DFT results

Crystal	Space group	Method	Result
La6As2PS3	C2/m	r²SCAN+rVV10	C44 79.7 GPa; C55 37.3 GPa; C66 33.7 GPa; C15 21.9 GPa; C25 -10.7 GPa; C35 -7.6 GPa
NdPt5	P6/mmm, #191	DFT (r2SCAN)	C11 297 GPa; C12 149 GPa; C13 138 GPa; C33 369 GPa; C44 73.4 GPa
Pr3Pt4	R-3, #148	DFT (r2SCAN)	CIE 1976 lightness 77; CIE a* 2; color parameter b* 2; CIELAB chroma C* 3
TlAlBr4	P2/c, #13	r²SCAN+rVV10	average Bader volume of Tl 32.8 Å³; average Bader volume of Al 5.3 Å³; average Bader volume of Br 40.0 Å³